{"compound": "hydrogen interstitial (H_i) in low-density amorphous InGaZnO₄, density 5.53 g/cc", "system": "site-averaged", "method": "DD-PBE0", "remark": "a learned potential made the glass; not checked against measurements", "transition level below conduction band (+1/-1, counting only the hydride at -1) [eV]": -0.24}
{"compound": "a free-standing (111) film of 5 cation layers cut from polar orthorhombic (Pca21) Hf0.5Zr0.5O2", "system": "polar axis c, Hf and Zr in alternate planes, at -3% biaxial strain, with 1 × (OH⁻ added on the positive face and H⁺ added on the negative face) per 43 Å² cell", "method": "one-shot HSE06 on r2SCAN+rVV10 orbitals and geometries", "remark": "not checked against measurements; rough, as the bare film leaves this phase", "energy change from the bare film (per pair of charges put on the faces, taking up H2O, negative if favorable) [eV]": -1.457}
{"compound": "beta-Ga₂O₃", "system": "germanium-oxygen pair (Ge_{Ga}–Oᵢ), charge +1, on the Ga site with 6 O at 1.94 to 2.08 Å and the O site with 3 Ga at 1.84 to 1.94 Å, atom: O with 1 O at 1.43 Å and 2 Ga at 1.87 to 1.93 Å, bonded to the defect's own O", "method": "DFT (r2SCAN)", "Bader charge of O (ground state) [e]": -0.72, "change in the Bader charge of O (from the perfect crystal) [e]": 0.58}
{"compound": "clean Cu(111)", "system": "reaction [C4H9S]* + AlMe2(OiPr) → Me* + [C4H9S]AlMe(OiPr) (AlMe2(OiPr) = isopropoxodimethylaluminium) at a full inhibitor layer of butanethiol (bound by BuSH → C4H9S* + ½ H2; 6.1 per nm²), less one molecule per cell,, 1.48 nm² supercell", "method": "optB88-vdW//r2SCAN+rVV10", "remark": "not checked against measurements; the separated products may be too high", "reaction energy (from the separated reactants to the separated products) [eV]": 1.02}
{"compound": "SiO2 on Si(001) under 1.5% biaxial tension", "system": "Si atom (bonded to 4 Si at 2.36 to 2.43 Å; 0.5 Å into the Si from the interface) in a stack", "method": "HSE06 ΔSCF", "remark": "atoms' shifts narrowly missed their lab check; one small model of the interface; the frozen core made Si's shifts 12% too large in test molecules", "core-level Si 2p binding-energy shift (relative to the mean line inside the Si) [eV]": 0.07}
{"compound": "V_O defect in the interface region of Al₂O₃ on Al₀.₂₅Ga₀.₇₅N(0001)", "system": "1.1 Å into amorphous Al₂O₃ from interface 1, Ga face (0001) of Al₀.₂₅Ga₀.₇₅N against Al₂O₃, site bonded to 2 Al + 1 Ga", "method": "hybrid DFT (HSE06)", "remark": "one site in one model", "net spin moment (charge state 0) [μB]": 0.00, "shortest distance across the vacancy, Al-Al (charge state 0) [Å]": 2.71}
{"compound": "amorphous SiO₂ with 4.1 OH per 100 Å² of surface", "system": "reaction O-H* + Ru(tmm)(CO)3 → O-Ru(CO)3(tmm·H)* (Ru(tmm)(CO)3 = tricarbonyl(trimethylenemethane)ruthenium) at a full inhibitor layer of 1,3-dimethylimidazol-2-ylidene (bound by IMe + H* → C5H9N2*; 0.7 per nm²), surface cell area 1.45 nm², p = 10 Pa", "method": "transition-state theory on rev-vdW-DF2//r2SCAN+rVV10", "remark": "not checked against measurements; one patch of a glass that a learned potential made; the slab has a lower form; with estimated vibrations", "Arrhenius activation energy of the reaction from the adsorbed state (250 °C) [eV]": 1.22, "log10 of the rate constant of the reaction from the adsorbed state in s⁻¹ (250 °C)": 0.2, "log10 of the reverse rate constant in s⁻¹ (250 °C)": 4.0, "log10 of the forward rate per site in s⁻¹, ignoring the reverse reaction (250 °C)": -8.1}
{"compound": "wurtzite GaN", "space_group": "P6₃mc, #186", "system": "silicon-nitrogen pair (Si_{Ga}–Nᵢ), charge 0, Cs symmetry, local vibrational mode: the 3rd highest of 11, mostly of atoms other than the defect's N and Si", "method": "RPBE at r2SCAN's lattice", "harmonic wavenumber [cm-1]": 834}
{"compound": "cleavage of the Si–O bond in the Ti silicate model cluster Si(OH)₃-OTi(OH)₃ by aqueous H₃PO₄", "system": "3 extra explicit H2O, [etchant] = 1 M, associative pathway", "method": "r2SCAN-D4/SMD//B3LYP-D4", "remark": "this method missed its lab check; includes the metal's uptake of water; the metal may hold too few waters; forms with a further bridge, which can be much lower, were left out", "Gibbs energy of the reactant complex relative to the separated reactants (25 °C) [kJ/mol]": -2.6, "Gibbs energy of the first transition state relative to the separated reactants (Si-O forms, 25 °C) [kJ/mol]": 51.0, "Gibbs energy of the first intermediate relative to the separated reactants (adduct, 25 °C) [kJ/mol]": 38.2, "Gibbs energy of the second transition state relative to the separated reactants (H transfer, 25 °C) [kJ/mol]": 62.7, "Gibbs energy of the second intermediate relative to the separated reactants (adduct, 25 °C) [kJ/mol]": 44.4, "Gibbs energy of the third transition state relative to the separated reactants (Si-O breaks and H transfer, 25 °C) [kJ/mol]": 58.6}
{"compound": "bare (100)-oriented silicon surface with asymmetric dimers in a primitive (2×2) pattern", "system": "Cl atom (in Cl5Si2; bonded to Si; Cl-Si 2.09 Å) of reacted Si2Cl6 (split into Cl5Si2 (on Si) and Cl (on Si)), θ = 0.85 nm⁻²", "method": "PBEsol ΔSCF on r2SCAN+rVV10 geometries", "remark": "not checked against measurements; other products may be lower", "core-level Cl 2p3/2 binding-energy shift (relative to Cl bonded to Si in gaseous Si2Cl6) [eV]": -1.35}
{"compound": "monoclinic HfO₂", "system": "palladium interstitial", "method": "r2SCAN with HSE06 band edges", "remark": "a lower state may be missing; a charge may not be stable; such peaks were too low in GaN", "emission peak if radiative (hole capture at charge +1) [eV]": 1.63}
{"compound": "GeSi3", "space_group": "P-4m2", "system": "Ni on Si's site, an ordered alloy, on the 1c site with 4 Si neighbours at a mean 2.36 Å", "method": "DFT (r2SCAN)", "unpaired electrons (charge 0)": 0.0, "unpaired electrons (charge -1)": 1, "local moment on the Ni atom (charge -1, in its PAW sphere) [μB]": 0.32}
{"compound": "SiI₂OCH₃* → CH₃O* + SiI₂* on Si-terminated TaSi₂(101̄2)", "method": "harmonic transition-state theory on r2SCAN+rVV10//rev-vdW-DF2", "remark": "the same calculation in rev-vdW-DF2 missed its lab check on barriers", "log10 of the forward rate constant in s⁻¹ (200 °C)": 9.9, "log10 of the forward rate constant in s⁻¹ (300 °C)": 10.4, "log10 of the forward rate constant in s⁻¹ (400 °C)": 10.7, "log10 of the backward rate constant in s⁻¹ (300 °C, per site at unit coverages)": 10.0}
{"compound": "one Pt atom on free-standing monolayer 1H-MoTe2 with two Te vacancies, one in each face and as close as they can be", "method": "rev-vdW-DF2 on r2SCAN+rVV10 geometries", "remark": "the same calculation in r2SCAN+rVV10 missed its lab check", "binding energy (at its deepest site, against the free atom, positive if bound) [eV]": 5.98, "energy relative to the free atom (at the transition state for passing through) [eV]": -4.88, "energy relative to an adatom on the pristine sheet (at its deepest site) [eV]": -2.46, "energy relative to an adatom on the pristine sheet (at the transition state for passing through) [eV]": -1.37}
{"compound": "the 180° domain wall on (11-20) in wurtzite InN", "system": "the armchair inversion boundary, at -2% biaxial strain across the polar axis", "method": "HSE06 on r2SCAN+rVV10 geometries", "remark": "not checked against measurements", "wall energy [mJ/m²]": 262.2, "barrier for the whole wall to move one step [mJ/m²]": 260.4}
{"compound": "gas-phase dissociation TiH3⁺ (rearranged) → TiH2⁺ (rearranged) + H", "method": "ωB97M-V//ωB97X-D3(BJ)", "remark": "not checked against measurements", "dissociation energy at 0 K [eV]": 2.36}
{"compound": "a-Al₂O₃ functionalized with OH at 7.2 groups/nm²", "system": "surface O atom (bonded to H and Al, and to Si of the adsorbate; donating an H bond to Cl; 0.5 Å below the adsorbate-free surface's top heavy atom) beside reacted SiMe2Cl2 (split into C2H6ClSi (on O) and Cl (with no bond to the surface)), θ = 0.90 nm⁻²", "method": "PBEsol ΔSCF on r2SCAN+rVV10 geometries", "remark": "its lab check passed, but had no case like this; one small patch, and a learned potential made the glass; the surface is metastable, as it has a lower form; other products may be lower", "core-level O 1s binding energy (from the vacuum level of the adsorbate-free surface, calibrated to one measured line) [eV]": 538.01, "core-level O 1s binding-energy shift (relative to the substrate's own line) [eV]": 1.97}
{"compound": "a-InZnO (In:Zn = 1:3)", "system": "O atom (bonded to 1 In and 3 Zn; 3.71 Å from the defect) at interstitial H (charge -1; as H on metal; nearest metals Zn at 1.7 Å, Zn at 1.8 Å, Zn at 2.5 Å, Zn at 2.6 Å and Zn at 3.0 Å)", "method": "HSE06 on r2SCAN geometries", "remark": "such values missed their lab check; a learned potential made the glass; usually not the lowest form at this charge; includes a lasting rearrangement of the glass", "quadrupole coupling C_Q of ¹⁷O [MHz]": 1.91}
{"compound": "tetragonal (P42/nmc) ZrO2 with La on 12.5% of the cation sites and compensating vacancies on 3.12% of the O sites, with the dopants filling adjacent cation planes in turn, normal to the polar phase's c axis", "system": "stress-free, Zr28La4O62 cell", "method": "DFT-LDA", "remark": "not checked against measurements; the tetragonal cell is distorted, and is tetragonal only on average", "calculated band gap (counting any defect levels) [eV]": 3.7}
{"compound": "Ta(NMe2)5 adsorbed on Ir(111), with a quarter layer of O in fcc hollows (2×2)", "system": "molecularly adsorbed at 0.98 per nm²", "method": "r2SCAN+rVV10", "remark": "at best metastable, as a reacted form is lower in r2SCAN+rVV10", "net Bader charge on the adsorbate [e]": 0.49, "work function change on adsorption [eV]": -2.16}
{"compound": "gas-phase dissociation PtMe3(OH)⁺ (rearranged) → PtMe2(OH) + CH3⁺", "method": "ωB97M-V//ωB97X-D3(BJ)", "remark": "not checked against measurements", "dissociation energy at 0 K [eV]": 4.08}
{"compound": "clean NiSi(010) (Pnma setting, b the shortest axis)", "system": "surface Ni atom (bonded to H and 4 Si, and to Al of the adsorbate; 0.2 Å above the adsorbate-free surface's top heavy atom) beside intact adsorbed AlH3(NMe3), θ = 0.89 nm⁻²", "method": "r2SCAN ΔSCF on r2SCAN+rVV10 geometries", "remark": "its lab check passed, but had no case like this; the thin slab distorts; the surface is metastable, as it has a lower form; at best metastable, as a reacted form is lower", "core-level Ni 2p3/2 binding-energy shift (relative to the substrate's own line) [eV]": -0.29, "initial-state part of the Ni 2p3/2 shift (relative to the substrate's own line) [eV]": -0.30, "final-state (screening) part of the Ni 2p3/2 shift (relative to the substrate's own line) [eV]": 0.01}
{"compound": "amorphous In-Ga-Zn oxide (In:Ga:Zn = 2:1:1)", "system": "O atom (of a hydroxyl; neighbours Ga at 1.93 Å (which has 5 O), In at 2.08 Å (6 O); H at 0.979 Å; 0.98 Å from the defect) at interstitial H (charge -1; as a hydroxyl; nearest metals Ga at 2.4 Å, In at 2.7 Å, In at 2.9 Å, Zn at 2.9 Å and In at 3.1 Å)", "method": "LAK on r2SCAN geometries", "remark": "such values missed their lab check; a learned potential made the glass; the structure isn't a minimum in HSE06; it may ionize in a larger cell; metals trap two of the electrons, and in HSE06 such forms are almost never as stable as charge +1; includes a lasting rearrangement of the glass; the sign means little, as η is near 1", "quadrupole coupling C_Q of ¹⁷O [MHz]": -6.49, "field-gradient asymmetry η": 0.96}
{"compound": "the reaction CH3O* → CH3* + O* on Al-terminated Al3Ta(110)", "method": "harmonic transition-state theory on r2SCAN+rVV10//rev-vdW-DF2", "remark": "the same calculation in rev-vdW-DF2 missed its lab check on barriers; a structure isn't fully relaxed", "log10 of the forward rate constant in s⁻¹ (200 °C)": -1.2, "log10 of the forward rate constant in s⁻¹ (300 °C)": 1.5, "log10 of the forward rate constant in s⁻¹ (400 °C)": 3.4, "log10 of the backward rate constant in s⁻¹ (300 °C, per site at unit coverages)": -6.6}
{"compound": "SiH3(NMe2) adsorbed on bare Mo(110)", "system": "molecularly adsorbed at 0.89 per nm²", "method": "r2SCAN+rVV10", "remark": "at best metastable, as a reacted form is lower in r2SCAN+rVV10", "deformation energy of the surface [eV]": 0.19, "deformation energy of the adsorbate [eV]": 2.15, "interaction energy of the deformed adsorbate and surface [eV]": -5.68, "nonlocal dispersion term of the adsorption energy [eV]": -0.56}
{"compound": "cubic BAs", "space_group": "F4̄3m, #216", "system": "fluorine interstitial, charge state +1", "method": "r2SCAN + T-matrix", "remark": "not checked against measurements; rough, as an atom is too loosely held to be harmonic; its structure depends on the supercell's size", "resonant phonon-scattering frequency [THz]": 0.57}
{"compound": "amorphous TiO₂ with 4.1 OH per 100 Å² of surface", "system": "reaction O-H* + Ru(acac)3 → O-Ru(acac)2* + Hacac (Ru(acac)3 = tris(acetylacetonato)ruthenium), 1.46 nm² supercell", "method": "r2SCAN+rVV10", "remark": "one patch of a glass that a learned potential made; the saddle covers only part of the step", "H-O distance at the transition state (a bond that the reaction forms) [Å]": 1.79, "Ru-O distance at the transition state (a bond that the reaction forms) [Å]": 2.59, "O-H distance at the transition state (a bond that the reaction breaks) [Å]": 0.97, "Ru-O distance at the transition state (a bond that the reaction breaks, shorter of two) [Å]": 2.10, "Ru-O distance at the transition state (a bond that the reaction breaks, longer of two) [Å]": 2.29, "lower bound on the transition state's imaginary frequency [cm-1]": 88}
{"compound": "HF-induced Si–Si bond scission in the silicon model cluster SiH₂(SiH₃)–SiH₃ in the aqueous phase", "system": "no further explicit waters, etchant at 1 mol/L, direct path with no adduct", "method": "DLPNO-CCSD(T)/CBS//B3LYP-D4 plus ωB97M-V/SMD solvation", "remark": "this method missed its lab check; the change with temperature is unreliable", "log10 of the Eyring rate per bond in s⁻¹ (80 °C, 1 mol/L of etchant)": -17.9}
{"compound": "Li + Hf system (two neutral atoms in free space)", "system": "energies in the center-of-mass system, collision at zero impact parameter, lowest state found", "method": "scalar-relativistic CCSD(T)", "remark": "not checked against measurements", "distance of closest approach (at 300 eV) [Å]": 0.528, "distance of closest approach (at 1000 eV) [Å]": 0.345, "distance of closest approach (at 3000 eV) [Å]": 0.2174}
{"compound": "the reaction Ru(cymene)* + O* → Ru* + cyclo[C(CH(CH3)2)CH(O)CHC(CH3)CHCH]* on Ru(0001)", "system": "cymene: p-cymene", "method": "harmonic transition-state theory on RPBE//rev-vdW-DF2", "remark": "the saddle is only one stage's, and another may be higher; DFT didn't follow the whole path", "log10 of the forward rate constant in s⁻¹ (200 °C, per site at unit coverages)": -18.1, "log10 of the forward rate constant in s⁻¹ (300 °C, per site at unit coverages)": -12.9, "log10 of the forward rate constant in s⁻¹ (400 °C, per site at unit coverages)": -9.3, "log10 of the backward rate constant in s⁻¹ (300 °C, per site at unit coverages)": 6.9}
{"compound": "N interstitial at the (101) twin boundary of C54-type TiSi₂", "system": "Γ = 1/0.80 atoms/nm², orthorhombic axes labelled so that a < b < c", "method": "RPBE", "remark": "not checked against measurements", "Rice-Wang change in the work of separation per solute atom (negative if embrittling) (solute at its most stable site on either fracture surface) [eV]": -2.04}
{"compound": "a-InGaO (In:Ga = 1:1)", "system": "O atom (bonded to 3 In and 1 Ga; 3.18 Å from the defect) at interstitial H (charge -1; as H on metal; nearest metals In at 1.8 Å, Ga at 2.1 Å, In at 2.3 Å, Ga at 3.3 Å and In at 3.4 Å)", "method": "LAK on r2SCAN geometries", "remark": "such values missed their lab check; a learned potential made the glass; usually not the lowest form at this charge", "quadrupole coupling C_Q of ¹⁷O [MHz]": 2.45}